epsilon-Fe, [0001], [11̄00] shear strain component = +0.75% by revTPSS → N(E) within ~0.2 eV of EF 1.192 states/eV per atom, average vF 3.750 10⁵ m/s, strain energy 0.331 meV per atom, shear component of the stress tensor 1.433 GPa
Pd₂AuAl₃ (P4/mmm) by r²SCAN+rVV10 → N(E) within ~0.2 eV of EF 0.246 states/eV per atom
Y₂C (P6₃/mmc) by HSE06 hybrid DFT → N(E) within ~0.2 eV of EF 0.565 states/eV per atom
NbV₃Ni₂ (Fmm2) by r²SCAN+rVV10 → N(E) within ~0.2 eV of EF 1.097 states/eV per atom